Calculated properties

We ran r²SCAN+rVV10 on adsorption system of B₂H₆ on hydroxylated HfO₂(001) (monoclinic phase), 7.6 bridging OH nm^-2 (undissociated, 0.95 molecules/nm²) (remark: at best metastable, as a reacted form is lower in r2SCAN+rVV10) and found that its shortest adsorbate–surface H–Hf distance is 2.54 angstrom and its maximum change in B–H bond length upon adsorption is 0.010 angstrom.